Computed values

Compound	Space group	System	experiment	Method	Result
trigonal Nb2Ru	P-3m1	at 2 GPa	-	DFT (PBEsol)	lowest zone-center optical phonon frequency (negative if imaginary) 169.5 cm⁻¹
tetragonal CdNbPt2	P4/mmm	-	-	BEEF-vdW	lowest zone-center optical phonon frequency (negative if imaginary) 80.90 cm⁻¹
rhombohedral ordered PbS0.4Se0.6	R-3m	-	-	hybrid DFT (HSE06)	lowest zone-center optical phonon frequency (negative if imaginary) 19.40 cm⁻¹
KZrF5	Immm	-1.5% biaxial strain in the (001) plane, other dimensions held	-	DFT (PBEsol)	lowest zone-center optical phonon frequency (negative if imaginary) 27.57 cm⁻¹; average ε_∞ 1.960; n_avg (long-wavelength limit, mean over directions) 1.400
trigonal CsTiO6I	P312	biaxial ε_∥ = -3%, (0001) plane	-	DFT (r2SCAN)	lowest zone-center optical phonon frequency (negative if imaginary) 54.30 cm⁻¹; average ε_∞ 3.283; n_avg (long-wavelength limit, mean over directions) 1.812; linear birefringence (e-ray index minus o-ray index) -0.306
orthorhombic W2IrRh	Cmmm	-	-	PET-MAD-S 1.6 (machine-learned potential)	lowest zone-center optical phonon frequency (negative if imaginary) 62.72 cm⁻¹
GaNbO4	I-4	-	-	DFT (PBEsol)	lowest zone-center optical phonon frequency (negative if imaginary) 29.50 cm⁻¹; average ε_∞ 2.462; n_avg (long-wavelength limit, mean over directions) 1.569; linear birefringence (e-ray index minus o-ray index) 0.000
YCuPb5	P4/mmm	-	-	hybrid DFT (HSE06)	lowest zone-center optical phonon frequency (negative if imaginary) 37.00 cm⁻¹
polar orthorhombic HfO2	Pca21	-	HfO2 (phase not stated): thermal conductivity = 1.7 W/(m K) (298 K, typical insulator ceramic, specific gravity 9.0)	DFT (r2SCAN)	lowest zone-center optical phonon frequency (negative if imaginary) 122.0 cm⁻¹; κ_l,avg (300 K) 10.98 W m-1 K-1; mean phonon thermal conductivity κ_ph at room temperature, excluding phonon-isotope scattering 11.01 W m-1 K-1
Ca2AuCuP2	P-6m2	-	-	hybrid DFT (HSE06)	lowest zone-center optical phonon frequency (negative if imaginary) 77.78 cm⁻¹
In3AlP2As2	Cmm2	-	-	DFT (r2SCAN)	lowest zone-center optical phonon frequency (negative if imaginary) 60.01 cm⁻¹; κ_l,avg (300 K) 19.85 W m-1 K-1; mean phonon thermal conductivity κ_ph at room temperature, excluding phonon-isotope scattering 19.90 W m-1 K-1
rhombohedral Ga5N3As2	R3m	in the Ga5N3P2 lattice	-	DFT (r2SCAN)	lowest zone-center optical phonon frequency (negative if imaginary) 43.69 cm⁻¹
InAl3Se4	P63mc	at 4.5 GPa	-	HSE06+D3(BJ)	lowest zone-center optical phonon frequency (negative if imaginary) 21.20 cm⁻¹
tetragonal ordered Zr2.5Ti0.5Si2	P4/m	-	-	DFT (PBEsol)	lowest zone-center optical phonon frequency (negative if imaginary) 135.5 cm⁻¹; phonon contribution to the basal-plane electrical resistivity at room temperature 40.01 μΩ-cm; phonon-limited electrical resistivity ρ_c at room temperature 34.60 μΩ-cm; total EPC strength λ 0.390; electronic mean free path at room temperature 4.173 nm
GeSn2Se6	C2/m	-	-	r²SCAN+D3(BJ)	lowest zone-center optical phonon frequency (negative if imaginary) 41.55 cm⁻¹
monoclinic SrAgO2	C2/m	uniaxially strained by +2.4% along [001]	-	DFT (PBEsol)	lowest zone-center optical phonon frequency (negative if imaginary) 67.30 cm⁻¹
tetragonal GeSi2	I41/amd	uniaxially strained by -1% along [100]	-	DFT (r2SCAN)	lowest zone-center optical phonon frequency (negative if imaginary) 109.0 cm⁻¹; κ_l,avg (300 K) 70.33 W m-1 K-1; κ_L perpendicular to c at room temperature 79.47 W m-1 K-1; mean phonon thermal conductivity κ_ph at room temperature, excluding phonon-isotope scattering 82.83 W m-1 K-1
cubic HfPdAgSn	F-43m	in the HfPdAgAl lattice	-	DFT (r2SCAN)	lowest zone-center optical phonon frequency (negative if imaginary) 123.1 cm⁻¹
Hf2SnS2Se4	P3m1	+3% biaxial strain in the (0001) plane	-	rVV10	lowest zone-center optical phonon frequency (negative if imaginary) 17.47 cm⁻¹
tetragonal Al2SnTe	I-42d	-	-	PET-MAD-S 1.6 (machine-learned potential)	lowest zone-center optical phonon frequency (negative if imaginary) 68.53 cm⁻¹; κ_l,avg (300 K) 18.90 W m-1 K-1; κ_L perpendicular to c at room temperature 19.30 W m-1 K-1; lattice thermal conductivity parallel to c (300 K) 18.10 W m-1 K-1; mean phonon thermal conductivity κ_ph at room temperature, excluding phonon-isotope scattering 20.31 W m-1 K-1
rhombohedral AuIrS2	R-3m	-	-	PET-OMat-S (machine-learned potential)	lowest zone-center optical phonon frequency (negative if imaginary) 74.63 cm⁻¹
C5Si3	Pm	-	-	DFT (PBEsol)	lowest zone-center optical phonon frequency (negative if imaginary) 264.6 cm⁻¹
tetragonal Ba2TaO4	I4/mmm	-	-	DFT (PBEsol)	lowest zone-center optical phonon frequency (negative if imaginary) 92.31 cm⁻¹
trigonal GaAl2N3	P3m1	-	-	DFT (PBEsol)	lowest zone-center optical phonon frequency (negative if imaginary) 144.6 cm⁻¹; κ_l,avg (300 K) 131.6 W m-1 K-1; κ_L perpendicular to c at room temperature 158.1 W m-1 K-1; lattice thermal conductivity parallel to c (300 K) 78.73 W m-1 K-1; mean phonon thermal conductivity κ_ph at room temperature, excluding phonon-isotope scattering 138.8 W m-1 K-1
rhombohedral Cu2InSnSb2	R3m	-	-	hybrid DFT (HSE06)	lowest zone-center optical phonon frequency (negative if imaginary) 52.63 cm⁻¹
orthorhombic InGaTe3	Cmc21	uniaxially strained by +3% along [100]	-	r²SCAN+D3(BJ)	lowest zone-center optical phonon frequency (negative if imaginary) 24.64 cm⁻¹
orthorhombic Pb2MgSSe2	Imm2	under uniaxial strain of +1.5% in the [100] direction, other dimensions fixed	-	DFT (PBEsol)	lowest zone-center optical phonon frequency (negative if imaginary) 41.15 cm⁻¹
tetragonal Pt5Au	P4/mmm	-	-	SevenNet-0 (machine-learned potential)	lowest zone-center optical phonon frequency (negative if imaginary) 40.44 cm⁻¹
tetragonal Au4Ag2ZnCd	I4/mmm	uniaxially strained by +3% along [110]	-	DFT (r2SCAN)	lowest zone-center optical phonon frequency (negative if imaginary) 49.38 cm⁻¹
trigonal ScZr2N3	P-3m1	in the YZr2N3 lattice	-	PET-OMat-S (machine-learned potential)	lowest zone-center optical phonon frequency (negative if imaginary) 116.6 cm⁻¹
21R-SiC	R3m	+2.4% uniaxial strain along [1-100]	unstrained SiC (3C, F-43m): electronic permittivity = 6.5; unstrained SiC (phase not stated): refractive index = 2.63 (at 633 nm)	DFT (r2SCAN)	lowest zone-center optical phonon frequency (negative if imaginary) 127.6 cm⁻¹; average ε_∞ 6.653; n_avg (long-wavelength limit, mean over directions) 2.579
triclinic SnC2N2S2	P-1	-	-	rVV10	lowest zone-center optical phonon frequency (negative if imaginary) 39.80 cm⁻¹